Q: What does r2SCANh give for AlSc3YN5 [R3m, no. 160]?
A: The theoretical maximum gap around the Fermi energy is 1.075 eV and the theoretical E_LUMO − E_HOMO is 1.075 eV.

Task: estimate the GGA-PBE result for Ni3Pd2Pt3Si4 [Pm, no. 6].
Answer: density of states N(E) averaged over approximately EF ± 0.4 eV 0.212 states/eV per atom

Task: estimate the GGA-PBEsol result for ordered Sn0.0625Ge0.0625Si0.875 [R3, no. 146].
Answer: V/N 18.8 Å³/atom

Task: estimate the GGA-PBE result for a neutral Te vacancy in CsTeSeO6 [Imma] (36-atom cell, from the pure elements) (remark: doubtful).
Answer: formation enthalpy 8.18 eV

Q: What does PET-OMAD-S (machine-learned potential) give for LuScSbBi [R3m]?
A: The bulk modulus is 56 GPa.

Task: estimate the rev-vdW-DF2 result for a nanosheet of ordered MoS1.5Se0.5 [Cm, no. 8] (number of layers: 2) (remark: doubtful).
Answer: conduction band minimum below the vacuum level 4.12 eV

Q: What does r²SCAN give for TaNbN2 [Imm2]?
A: The E_f is -1.34 eV atom⁻¹.

Q: What does r2SCAN+rVV10 give for Ga2InPAs2 [Imm2, no. 44] (remark: doubtful: it includes the strain energy of another functional's geometry)?
A: The alloy formation enthalpy from the Imm2 parent compounds Ga3PAs2 and In3PAs2 is 7.614 meV atom⁻¹.

Task: estimate the PET-OMat-S (machine-learned potential) result for hexagonal FeTe [P63/mmc].
Answer: E_f 0.08 eV atom⁻¹

Task: estimate the optB88-vdW result for a nanosheet of HfSSe [P3m1, no. 156] (number of layers: 1).
Answer: conduction band minimum below the vacuum level 5.22 eV

Q: What does GGA-PBE give for the (010) facet of ordered Hf0.5Zr0.5O2 [P2_1/m, no. 11] (thickness t = 3.6 Å)?
A: The nearest-neighbor distance averaged over all atoms is 1.996 Å, the distance between the top and bottom atomic planes of the slab is 1.917 Å and the shortest nearest-neighbor distance is 1.992 Å.

Task: estimate the r²SCAN result for the (110) facet of RuOsB4 [Pmm2, no. 25] (thickness t = 4.9 Å).
Answer: E_surf 2.27 J/m²

Q: What does GGA-PBE give for the (11-20) surface of YAgF4 [R-3m] (6.0 Å film)?
A: The nearest-neighbor distance averaged over all atoms is 2.199 Å, the distance between the top and bottom atomic planes of the slab is 5.625 Å and the shortest nearest-neighbor distance is 2.118 Å.

Q: What does GGA-PBE give for the (010) surface of ZrTiSi2 [Pmc21] (15.5 Å film)?
A: The E_vac − EF is 3.75 eV.

Q: What does HSE06@PBE give for LiMgAs [F-43m]?
A: The theoretical energy band gap is 1.98 eV.

Q: What does LDA give for the (110) facet of zincblende GaN (thickness t = 9.7 Å)?
A: The VBM depth below vacuum is 6.09 eV.
Experiment gives GaN (P63mc) an ionisation energy of 7.5 eV (p-type; sum of electron affinity and band gap).